Computed values

Task: estimate the rev-vdW-DF2 result for the reaction Hf(CH3O)(MeCp)2(CH3)(g) + SiH4(g) → HfSi(s) + 2 cyclo[C(CH2)CHCHCHCH](g) + HCHO(g) + 3 H2(g) + CH4(g) (remark: this method missed its lab check, putting depositions too far uphill).
Answer: electronic reaction energy 4.90 eV, reaction free energy with each gas at 1 bar (200 °C) 1.21 eV, reaction free energy with each gas at 1 bar (300 °C) 0.55 eV and reaction free energy with each gas at 1 bar (400 °C) -0.11 eV

Q: What does RPBE//rev-vdW-DF2 give for the reaction Co(tmeda)Cl2(g) + 1/2 (CH3)3CNH2(g) → Co(s) + 5/6 tmeda(g) + 1/2 CH3C(CH2)NH2(g) + 7/12 C2H4(g) + 1/3 HCN(g) + 2 HCl(g) (tmeda: tetramethylethylenediamine) (remark: this method missed its lab check, putting depositions too far uphill)?
A: The electronic reaction energy is 1.94 eV, the reaction free energy with each gas at 1 bar (200 °C) is -0.38 eV, the reaction free energy with each gas at 1 bar (300 °C) is -0.79 eV and the reaction free energy with each gas at 1 bar (400 °C) is -1.19 eV.

Task: estimate the RPBE//rev-vdW-DF2 result for the reaction MoH2Cp2(g) + 2 SiH3CH3(g) → MoSi2(s) + CpH(g) + 7/2 C2H2(g) + 11/2 H2(g) (remark: this method missed its lab check, putting depositions too far uphill).
Answer: electronic reaction energy 7.21 eV, reaction free energy with each gas at 1 bar (200 °C) 2.01 eV, reaction free energy with each gas at 1 bar (300 °C) 1.07 eV and reaction free energy with each gas at 1 bar (400 °C) 0.13 eV

Task: estimate the rev-vdW-DF2 result for the reaction Rh(C2H4)2(acac)(g) + 16 H2O(g) → Rh(s) + 9 CO2(g) + 47/2 H2(g) (acac: acetylacetonate) (remark: this method missed its lab check, putting depositions too far uphill).
Answer: electronic reaction energy 7.76 eV, reaction free energy with each gas at 1 bar (200 °C) -4.47 eV, reaction free energy with each gas at 1 bar (300 °C) -6.15 eV and reaction free energy with each gas at 1 bar (400 °C) -7.88 eV